{"compound": "Al2GeTe", "space_group": "I-42d", "method": "r2SCANh", "volume [Å³/atom]": 26.6}